formula  space group  system  theory  remark  result
amorphous InGaZnO4  -  O atom (bonded to 1 In, 2 Ga and 1 Zn; 3.44 Å from the defect) at an O vacancy holding one H (charge +1; as H on metal; the missing O was bonded to 3 In and 1 Ga; nearest metals In at 1.9 Å, In at 2.1 Å, Ga at 2.4 Å, In at 2.4 Å and Ga at 3.3 Å)  r2SCAN  such values missed their lab check; a learned potential made the glass; includes a lasting rearrangement of the glass  C_Q(¹⁷O) 2.80 MHz; quadrupolar asymmetry parameter ηQ 0.80
isolated Sr⁰–Re⁰ atom pair  -  classical trajectories on the repulsive branch of the lowest potential curve found, at the stated c.m. energy  scalar-relativistic r²SCAN  not checked against measurements  momentum-transport cross section for collisions at 100 eV 4.97 Å²; momentum-transport cross section for collisions at 300 eV 3.25 Å²; momentum-transport cross section for collisions at 1000 eV 1.87 Å²; momentum-transport cross section for collisions at 3000 eV 1.03 Å²
reaction 2 RuH2(PF3)4(g) + 3/2 Si2H6(g) → Ru2Si3(s) + 8 PF3(g) + 13/2 H2(g)  -  -  r²SCAN+rVV10//rev-vdW-DF2  this method missed its lab check, putting depositions too far uphill  ΔE_rxn (electronic) 2.51 eV; Gibbs free energy of reaction at 200 °C and 1 bar partial pressure of each gas -5.29 eV; Gibbs free energy of reaction at 300 °C and 1 bar partial pressure of each gas -6.76 eV; Gibbs free energy of reaction at 400 °C and 1 bar partial pressure of each gas -8.21 eV
monoclinic HfO2  -  rhodium in an interstitial position (Rh_i), net magnetization 1 μB (q = 0), 0 μB (q = -1)  r2SCAN  one charge is never the lowest (negative U); the host also self-traps holes; such energies were too low in their lab check  vertical PL energy, valence band hole captured by the defect at q = -1 2.01 eV
4H-SiC  -  tantalum in an interstitial position (Ta_i), net magnetization 1 μB (q = +2), 0 μB (q = +1)  HISS  such values missed their lab check  photoluminescence linewidth at 0 K for recombination of a conduction-band electron with the defect in charge state +2 0.33 eV; photoluminescence linewidth at 0 K for recombination of a valence-band hole with the defect in charge state +1 0.33 eV
gas-phase dissociative electron attachment e⁻ + B(NHMe)3 → B(NHMe)2⁻ + NHMe  -  -  ωB97M-V//ωB97X-D3(BJ)  not checked against measurements  0 K thermochemical threshold energy 4.97 eV
wurtzite GaN  -  arsenic-vacancy pair (As_N–V_Ga), charge -2, spin 1/2, about Cs symmetry, nucleus: Ga with 4 N at 1.87 to 2.00 Å, 3.93 Å from the atom with the most spin, mean of 2 alike  HSE06  the isotropic part lacks core polarization  ⁶⁹Ga isotropic hyperfine coupling -16.5 MHz; axial hyperfine coupling constant b of ⁶⁹Ga (with A∥ = a + 2b) 1.12 MHz
gas-phase dissociative electron attachment e⁻ + Si(NH2)(OMe)2 → Si(NH2)(OMe) + OCH3⁻  -  -  PBE0-D3(BJ)//ωB97X-D3(BJ)  not checked against measurements  0 K thermochemical threshold energy 1.37 eV
Cu in place of one Si atom 0.4 Å below the Sc-terminated ScSi(010) surface  -  axes c < a < b  r²SCAN+rVV10 on rescaled rev-vdW-DF2 geometries  the same calculation in rev-vdW-DF2 missed its lab check on pure metals  formation energy of substitutional Cu on the Si site (referenced to the elemental solids) 1.05 eV
gaseous TeF6  -  name: tellurium hexafluoride  B2GP-PLYP-D3(BJ)//ωB97X-D3(BJ)  -  adiabatic electron affinity (EA_a) 3.09 eV
initially bare RuAl(110), after adsorbing 12.0 N per nm²  -  reaction 1/2 N2(g) → N(surface), 1.00 nm² cell  r²SCAN+rVV10  this method missed its lab check; a rebuilt layer, which a real surface needn't reach; r2SCAN+rVV10's magnetism here may be an artefact  mean energy of reaction for building up this coverage from zero -0.58 eV; avg. reaction energy, initial coverage 8.0 nm⁻², final coverage as stated -0.74 eV
Ni4Ti3  No. 148  r2SCAN-relaxed structure  LAK  -  resistivity–mean free path product for transport along a, constant-λ approximation 21.3 ×10⁻¹⁶ Ω m²; resistivity–mean free path product for transport along c, constant-λ approximation 13.5 ×10⁻¹⁶ Ω m²; ρλ product (constant mean free path, from the direction-averaged conductivity) 17.9 ×10⁻¹⁶ Ω m²